When the electron-attachment-induced cleavage of vapor-phase ZrCl(NH2)3 into neutral Zr(NH2)3 and the atomic chlorine anion is calculated with B2GP-PLYP-D3(BJ)//ωB97X-D3(BJ) (remark: not checked against measurements), the thermochemical threshold energy at 0 K is 1.76 eV.